Computed values

At the transition-state theory on rev-vdW-DF2//r²SCAN+rVV10 level, the reaction [CH3O3S]* + Ru(EtCp)2 → EtCp* + [CH3O3S]Ru(EtCp) (Ru(EtCp)2 = bis(ethylcyclopentadienyl)ruthenium) at a full inhibitor layer of methanesulfonic acid (bound by MeSO3H + OH* → CH3SO3* + H2O; 3.4 per nm²) on OH-terminated amorphous SiO2 (4.1 OH nm⁻²) (1.45 nm² surface unit cell, gas-phase pressure of 10 Pa) (remark: not checked against measurements; from a constrained structure, not a true saddle; one patch of a glass that a learned potential made; the constraint may raise the top; the slab has a lower form; with estimated vibrations) shows a log₁₀ of the net reaction rate per surface site (s⁻¹) at 150 °C, side reactions ignored of -39.9, a log₁₀ of the net reaction rate per surface site (s⁻¹) at 250 °C, side reactions ignored of -32.9 and a log₁₀ of the net reaction rate per surface site (s⁻¹) at 350 °C, side reactions ignored of -28.1.